DFT (r2SCAN) gives the recoil ejection of H from the surface of H-passivated Si(100)-2×1 (one H on every dimer atom) after an uptake of 3.4 HCl/nm² (kick along the outward normal to the H atom, which has 1 H-Si bond to the surface and lies 2.10 Å below the highest atom, 1.18 nm² cell at 0 K) (remark: Bader's method divides the host's own bonds unreliably) a mean Bader charge of the Si bonded to it (before the kick) of 0.64 e.